Computed values

When a neutral Ta vacancy (site 2 of 2) in CrTiTaC3 in Cm (24-atom cell) is calculated with HSE06, the electronic DOS in a window of about ±0.4 eV centered on the Fermi energy is 0.230 states/eV per atom, the DOS spin polarization near EF is -14.02 %, the cell spin magnetic moment is 0.113 Bohr magnetons and the maximum local spin moment is 1.812 Bohr magnetons.

When Nb4VRu in P4/mmm, No. 123 is calculated with r2SCAN+SOC, the electronic DOS in a window of about ±0.4 eV centered on the Fermi energy is 0.892 states/eV per atom.

We ran HSE06 on a zinc substitutional on silver (Zn_Ag) in La4Pt3Ag in Pmm2, No. 25 (1 of 4 replaced) and found that its electronic DOS in a window of about ±0.4 eV centered on the Fermi energy is 0.650 states/eV per atom.

When a gallium substitutional on platinum (Ga_Pt) in HfRhPtZn in I-4m2, No. 119 (1 of 8 replaced) is calculated with HSE06, the electronic DOS in a window of about ±0.4 eV centered on the Fermi energy is 0.302 states/eV per atom.

When V4Ru4Ir5 in I4/m is calculated with HSE12s, the electronic DOS in a window of about ±0.4 eV centered on the Fermi energy is 0.580 states/eV per atom.

We ran PBEsol on CoNiB in Fdd2, No. 43 and found that its electronic DOS in a window of about ±0.4 eV centered on the Fermi energy is 0.888 states/eV per atom, its modulus of rigidity (Hill average) is 86.16 GPa, its Young's modulus (Voigt–Reuss–Hill average) is 232.2 GPa, its Poisson's ratio (Hill) is 0.348, its longitudinal sound velocity vl (polycrystalline) is 6.871 km/s and its transverse sound velocity vt of the polycrystalline aggregate is 3.320 km/s.

We ran GAM on Ti2TaMoAl8 in Pm and found that its electronic DOS in a window of about ±0.4 eV centered on the Fermi energy is 0.574 states/eV per atom.

We ran HISS on an aluminum substitutional on copper (Al_Cu) in Ba2CuO3 in Immm, No. 71 (1 of 5 replaced) (remark: doubtful: the average over energy may be far from the value at the Fermi level itself, and can even change the other way) and found that its electronic DOS in a window of about ±0.4 eV centered on the Fermi energy is 0.094 states/eV per atom.

When a neutral B interstitial in Ba2MgPd4Sb3 in P-4m2 (30-atom cell) is calculated with N12, the electronic DOS in a window of about ±0.4 eV centered on the Fermi energy is 0.433 states/eV per atom.

We ran AM05 on Pb substituting for Sc in NiAs-type ScTe in P63/mmc (1 in 24) and found that its electronic DOS in a window of about ±0.4 eV centered on the Fermi energy is 0.825 states/eV per atom.

We ran PBEsol on a neutral Nb-on-Ti antisite (site 2 of 2) in Ti4NbMo3C4 in R3m (24-atom cell) and found that its electronic DOS in a window of about ±0.4 eV centered on the Fermi energy is 0.771 states/eV per atom.

We ran PBEsol on Au5Ga2SnPb in Cm, No. 8 and found that its electronic DOS in a window of about ±0.4 eV centered on the Fermi energy is 0.341 states/eV per atom, its max. Γ phonon freq. (computed cell) is 187.3 cm^-1 and its mixing energy relative to Au5Ga2Sn2 and Au5Ga2Pb2 in the P-1 structure is 2.091 meV per atom.

When a neutral F vacancy in KCuF3 in Pm-3m (40-atom cell) is calculated with rMS-RPBEl, the electronic DOS in a window of about ±0.4 eV centered on the Fermi energy is 0.327 states/eV per atom.

When a neutral vacancy on the nickel sublattice (V_Ni) in Rh7Ni in Fm-3m, No. 225 (32-atom simulation cell) is calculated with AM05, the electronic DOS in a window of about ±0.4 eV centered on the Fermi energy is 1.479 states/eV per atom, the DOS spin polarization near EF is -3.58 %, the cell spin magnetic moment is 7.131 Bohr magnetons and the maximum local spin moment is 0.847 Bohr magnetons.

When a gold substitutional on platinum (Au_Pt) in CoPt3 in Pm-3m, No. 221 (1 of 24 replaced) is calculated with HSE06, the electronic DOS in a window of about ±0.4 eV centered on the Fermi energy is 0.536 states/eV per atom, the DOS spin polarization near EF is -5.52 % and the maximum local spin moment is 2.498 Bohr magnetons.

We ran r2SCAN on CaPtAl4 in P21/m, No. 11 and found that its electronic DOS in a window of about ±0.4 eV centered on the Fermi energy is 0.295 states/eV per atom.